DFT results

gaseous MoCl(NMe2)⁺, cation of: chloro(dimethylamido)molybdenum by ωB97M-V//ωB97X-D3(BJ) -> ground-state spin multiplicity 4
gaseous Mn(MeCp)(CO)3⁻, anion of: tricarbonyl(methylcyclopentadienyl)manganese by ωB97M-V//ωB97X-D3(BJ) (remark: a structure keeps a stray imaginary mode; the ion is at best metastable) -> ground-state spin multiplicity 2
gaseous AlH(nBu)⁻, anion of: butylhydridoaluminium by ωB97M-V//ωB97X-D3(BJ) -> ground-state spin multiplicity 1
gaseous WHCl3, name: trichlorohydridotungsten by ωB97M-V//ωB97X-D3(BJ) -> ground-state spin multiplicity 3
gaseous Co(NH2)2⁺, cation of: diamidocobalt by ωB97M-V//ωB97X-D3(BJ) -> ground-state spin multiplicity 5
gaseous C2H⁻, anion of: ethynyl radical by ωB97M-V//ωB97X-D3(BJ) -> ground-state spin multiplicity 1
gaseous Ga(OEt) by ωB97M-V//PBE0-D3(BJ) -> ground-state spin multiplicity 1
gaseous NbS2⁺, cation of: niobium disulfide by ωB97M-V//ωB97X-D3(BJ) -> ground-state spin multiplicity 1